Crystal	Symmetry	Theory	Result
Hf4PdAl	I422	r²SCAN	width of the hyperbolic region 0.00 eV; average interband dielectric loss factor ε″ over the 800–2500 nm band 56
Y2Pt2Zn15	R-3m	r²SCAN	formation energy -0.40 eV per atom